Calculated properties

β-Ga2O3 (C2/m), C migration by the vacancy mechanism, path: the lowest for long-range travel along one line, on O's site, paired with a vacancy of O, charge 0
functional: DFT-HSE06
remark: not checked against measurements
migration barrier: 2.92 eV

CHC adsorbed on Al-terminated RuAl(100)
functional: rev-vdW-DF2
remark: this method missed its lab check
formation energy (against CH4(g) and H2(g)): 3.45 eV

an interstitial O2 molecule in amorphous InGaZnO4 (cooled at 270 K/ps), charge -1, as a superoxide ion, with O bonded to Ga at 2.14 Å, In at 2.47 Å, and O bonded to In at 2.51 Å
functional: DFT-r2SCAN
remark: a learned potential made the glass
O-O bond length: 1.326 Å
highest harmonic wavenumber of the defect's atoms, with the host held: 1166 cm-1
mean Bader charge of that O: -0.40 e

splitting of chemisorbed SiBrCl into adsorbed SiBr and a chlorine adatom on Si-terminated MoSi2(112) with the tetragonal structure
functional: harmonic transition-state theory on optB88-vdW//rev-vdW-DF2
remark: the same calculation in rev-vdW-DF2 missed its lab check on barriers; the surface itself rearranges
log10 of the backward rate constant in s⁻¹ (300 °C, per site at unit coverages): 7.6

Sn(NMe2)4 adsorbed on bare Cu(111), not dissociated, surface concentration 0.67E14 cm-2
functional: r²SCAN+rVV10
remark: partly dissociated, with a bond stretched by over 18%; at best metastable, as a reacted form is lower in r2SCAN+rVV10
shortest bond from adsorbate Sn to surface Cu: 2.70 Å
shortest bond from adsorbate N to surface Cu: 2.01 Å
largest change in Sn-N bond length on adsorption: 0.368 Å
largest change in C-N bond length on adsorption: -0.011 Å

low-cristobalite SiO2(101) carrying 4.9 single silanol (≡Si–OH) sites per nm², etch step (*O)3ZrF + HF(g) + H2O(g) → (*O)2ZrF2···*OH + H2O(g) (HF adding across the Zr-O back bond, with H2O as the proton's relay; Zr in place of the reacting Si atom), cell area 1.63 nm²
functional: HSE06-D3(BJ)//r²SCAN+rVV10 with a CCSD(T) cluster correction
remark: not checked against measurements
reaction energy (from the separated reactants to the separated products): -0.92 eV
reaction energy (from the separated reactants to the adsorbed products, before desorption): -1.69 eV

gas-phase dissociative ionization e⁻ + TaF4(OSiMe3) → TaF4 + OSiMe3⁺ (rearranged) + 2 e⁻
functional: PBE0-D3(BJ)//ωB97X-D3(BJ)
remark: not checked against measurements
thermochemical threshold energy at 0 K: 11.38 eV

loss of I from Al(CH3CH(CH2)CH3)2I* to form Al(CH3CH(CH2)CH3)2* + I* on the Al3Sc(111) facet with a mixed aluminum–scandium top layer
functional: optB88-vdW//rev-vdW-DF2
remark: the same calculation in rev-vdW-DF2 missed its lab check; an adsorbate has partly split
activation barrier from the adsorbed reactant: 0.01 eV

polar orthorhombic (Pca21) HfO2 with Gd on 6.25% of the cation sites and F on 3.12% of the anion sites, stress-free, one quasi-random Hf30Gd2O62F2 cell, single domain, axis 1 the long one and 3 along the polarization as counted from fluorite
functional: r²SCAN+rVV10
remark: not checked against measurements
piezoelectric constant d33: -2.1 pm/V
piezoelectric constant d31: -2.6 pm/V
piezoelectric constant d32: -1.7 pm/V
piezoelectric constant d15: -2.4 pm/V
piezoelectric constant d24: 7.1 pm/V
piezoelectric constant d33,f of a clamped film (along c): -3.49 pm/V

clean W(110), reaction Mo(CO)6 → Mo(CO)6* (between the inhibitors) at a full inhibitor layer of isopropanol (bound by iPrOH → C3H7O* + ½ H2; 4.0 per nm²), less one molecule per cell,, 1.48 nm² supercell, gas pressure 10 Pa
functional: transition-state theory on optB88-vdW//r²SCAN+rVV10
remark: not checked against measurements; from a constrained structure, not a true saddle; the inhibitors move aside, over an unknown barrier; the top may be a constrained point on the way into the layer; with estimated vibrations
log10 of the rate constant of the reaction from the adsorbed state in s⁻¹ (250 °C): 3.8

HfVSi (hafnium vanadium silicide) (P4/nmm), r2SCAN-relaxed structure
functional: r²SCAN + Boltzmann transport with a constant relaxation time
remark: this method missed its lab check on Hall coefficients for a constant mean free path; so anisotropic that a polycrystal's value can lie far from the mean
ordinary weak-field Hall coefficient at 295 K (negative if electron-like) (field along a): 3.34 ×10⁻¹⁰ m³/C
ordinary weak-field Hall coefficient at 295 K (negative if electron-like) (field along c): 0.239 ×10⁻¹⁰ m³/C
ordinary weak-field Hall coefficient at 295 K (negative if electron-like) (averaged over directions): 2.31 ×10⁻¹⁰ m³/C

t-HfO2 (space group P42/nmc) with 75% Zr placed in adjacent cation planes in turn, the planes perpendicular to c of the polar phase, Zr24Hf8O64 supercell, cell shape and volume relaxed to zero stress
functional: DFT (LDA)
remark: the same calculation in r2SCAN+rVV10 missed its lab check
mean static permittivity (at fixed strain): 43.1
lowest principal static permittivity (at fixed strain): 19.8
middle principal static permittivity (at fixed strain): 53.9
highest principal static permittivity (at fixed strain): 55.8

Li2PtGa (F-43m), r2SCAN structure
functional: r²SCAN with spin–orbit coupling
ballistic conductance per area (across the (001) plane): 0.862 ×10¹⁵ S/m²
ballistic conductance per area (across the (110) plane): 0.825 ×10¹⁵ S/m²
ballistic conductance per area (across the (111) plane): 0.824 ×10¹⁵ S/m²

HP-LaPdSn, r2SCAN-relaxed structure
functional: HSE06 + Boltzmann transport with a constant mean free path
remark: the same calculation in r2SCAN missed its lab check; so anisotropic that a polycrystal's value can lie far from the mean
apparent carrier density from the size of the mean Hall coefficient at 295 K: 0.712 ×10²² cm⁻³
Hall mobility at 295 K per nm of mean free path: 1.96 cm²/(V s)

pristine TiN(100), reaction [C4H10O3P]* + Ru(chd)(CO)3 → [C4H10O3P]Ru(chd)(CO)2* + CO (Ru(chd)(CO)3 = tricarbonyl(1,3-cyclohexadiene)ruthenium) at a full inhibitor layer of butylphosphonic acid (bound by BuPO3H2 → PC4H10O3* + ½ H2; 5.6 per nm²), surface cell area 1.78 nm²
functional: optB88-vdW//r²SCAN+rVV10
remark: not checked against measurements; from a constrained structure, not a true saddle
transition-state energy (relative to the separated reactants): 7.71 eV

Be-doped rock-salt MgO (2 Be replacing Mg in 16 formula units), pseudomorphic (111) film on TiN, one SQS supercell, P1 symmetry
functional: r²SCAN+rVV10
remark: not checked against measurements
share of O in the valence band edge: 0.97
share of O in the conduction band edge: 0.50
share of Mg in the conduction band edge: 0.40
share of Be in the conduction band edge: 0.10

protonolysis reaction GeCl4(g) + N2H4(g) → GeCl3NHNH2(g) + HCl(g)
functional: PW6B95-D3(BJ)//ωB97X-D3(BJ)
reaction enthalpy at 298 K: 36.0 kJ/mol

the gas-phase dissociative ionization e⁻ + nPrSH → CH3CH2CHSH⁺ + H + 2 e⁻, parent molecule: 1-propanethiol
functional: CCSD(T)//ωB97X-D3(BJ)
remark: not checked against measurements
thermochemical threshold energy at 0 K: 10.75 eV

a 5-layer stack of WSe2 in AbA BcB CaC AcA CbC stacking, sites lettered from the bottom, anions in capitals
functional: DFT (LDA)
remark: not checked against measurements
spacing between the facing atomic planes of layers 1 and 2 (from the bottom): 3.079 Å
spacing between the facing atomic planes of layers 2 and 3 (from the bottom): 3.087 Å
spacing between the facing atomic planes of layers 3 and 4 (from the bottom): 3.071 Å
spacing between the facing atomic planes of layers 4 and 5 (from the bottom): 3.082 Å

Rh (Fm-3m), jump of one solute Mg atom into a neighboring Rh vacancy, 2.69 Å jump with fractional vector 0, 0.5, 0.5
functional: RPBE
remark: not checked against measurements
energy barrier: 0.55 eV

an extra Rh atom in hydrogenated amorphous silicon nitride (SiN:H) with 20% H, charge -1, Fermi level at mid-gap, mean over cells' lowest sites
functional: r²SCAN+rVV10 on r²SCAN geometries
remark: not checked against measurements; the glass is a bond-switching model; the glass settled further in some cells
solution energy (against bulk Rh): 1.23 eV
solution energy (against a free Rh atom): -4.56 eV

SiO2 on Si(001) (model 2), O vacancy with added H (charge -1; 1.1 Å into the Si from the interface; nearest its centre are H at 1.5 Å, Si at 1.6 Å and Si at 1.7 Å) in a stack
functional: PBEsol on HSE06 geometries
remark: atoms' shifts narrowly missed their lab check; one small model of the interface; the passivant doesn't stay bonded at the defect
initial-state Si 2p binding-energy shift caused by the defect (one atom 1.6 Å from the defect's centre): -1.02 eV
initial-state Si 2p binding-energy shift caused by the defect (one atom 1.7 Å from the defect's centre): -0.82 eV
initial-state O 1s binding-energy shift caused by the defect (one atom 2.3 Å from the defect's centre): -0.18 eV
initial-state Si 2p binding-energy shift caused by the defect (one atom 2.5 Å from the defect's centre): -0.82 eV
initial-state Si 2p binding-energy shift caused by the defect (one atom 2.8 Å from the defect's centre): -0.22 eV
initial-state O 1s binding-energy shift caused by the defect (one atom 3.0 Å from the defect's centre): -0.57 eV

Li2Ca2Ta3O10 (lithium calcium tantalum oxide) (I4/mmm), r2SCAN-relaxed structure
functional: r²SCAN with spin–orbit coupling + Boltzmann transport with a constant mean free path
remark: not checked against measurements
transverse orbital magnetoresistance Δρ/ρ (averaged over three axes, with field times mean free path at 100 T nm): 0.59 %
transverse orbital magnetoresistance Δρ/ρ (averaged over three axes, with field times mean free path at 1000 T nm): 40 %
longitudinal orbital magnetoresistance Δρ/ρ (averaged over three axes, with field times mean free path at 100 T nm): 0.004 %
longitudinal orbital magnetoresistance Δρ/ρ (averaged over three axes, with field times mean free path at 1000 T nm): 0.063 %

oxygen vacancy in amorphous In–Ga–Zn–O (In:Ga:Zn = 2:3:1), mean over 4 sites with 2 In + 1 Ga + 1 Zn around the O site, Fermi level at the conduction band minimum, against ½O2
functional: DFT-HSE06
remark: a learned potential made the glass; not checked against measurements
formation energy (charge +2): 2.87 eV

intermediate structure of parallel bilayer MoS2 halfway between the AbA BcB and AbA CaC configurations, under a normal load of 2 GPa, stacking sequence read from the bottom, uppercase = anion
functional: HSE06-D3(BJ) on r²SCAN+rVV10 geometries
remark: not checked against measurements; sensitive to the layer spacing, which this method didn't relax
energy (enthalpy) relative to AbA BcB stacking: 36.84 meV per unit cell

the gas-phase reaction AlBrCl2 → AlCl2 + Br
functional: a collision-limit estimate on CCSD(T)//PBE0-D3(BJ) with Lindemann falloff
remark: not checked against measurements
log10 of an upper bound on the rate constant in s⁻¹ (300 °C, in 100 Pa of N2): -24.0

asymmetric 35.4° grain boundary (1 -4 1)/(-11 -4 5) (Σ27) in bcc Ta
functional: r²SCAN + Landauer transport
remark: this method missed its lab check
specific resistance: 0.872 fΩ m²
mean electron reflection probability (incident from the (1 -4 1) grain): 60.6 %
mean electron reflection probability (incident from the (-11 -4 5) grain): 60.1 %
Landauer conductance per area: 0.6922 ×10¹⁵ S/m²

β-silicon nitride (P6_3/m), antimony at the silicon position (Sb(Si)), charge 0, spin 1/2, about Cs symmetry, nucleus: N with 3 Si at 1.71 to 1.74 Å, 4.54 Å from the atom with the most spin, mean of 2 alike
functional: DFT-HSE06
remark: this charge is never the stable one
net p spin on the atom (in its PAW sphere): 0.004 electrons

aluminum-doped tetragonal ZrO2 (space group P42/nmc) with Al on 6.25% of its cation sites and compensating vacancies on 1.56% of its O sites, epitaxially strained to the (111) plane of the polar phase at 0% biaxial strain, in its own lowest-energy orientation, single Zr30Al2O63 SQS
functional: DFT-r2SCAN
remark: not checked against measurements
mean optical permittivity: 4.92

diffusion of the O vacancy along the (101) twin boundary in monoclinic ZrO2, net charge +2 e
functional: DFT-PBEsol
remark: not checked against measurements; no finite-size charge correction
migration barrier (along [010]): 1.27 eV
migration barrier (along [-101]): 0.69 eV
migration barrier in the easiest direction minus the bulk's: 0.01 eV

Cl-atom loss on electron ionization of gaseous IrF2Cl (products: IrF2⁺ + Cl + 2 e⁻)
functional: r²SCAN-D4//ωB97X-D3(BJ)
remark: not checked against measurements
thermochemical threshold energy at 0 K: 13.15 eV

krutaite (copper diselenide), r2SCAN-relaxed structure
functional: DFT-HSE06
ballistic conductance per area (across the (001) plane): 0.468 ×10¹⁵ S/m²
ballistic conductance per area (across the (110) plane): 0.487 ×10¹⁵ S/m²
ballistic conductance per area (across the (111) plane): 0.511 ×10¹⁵ S/m²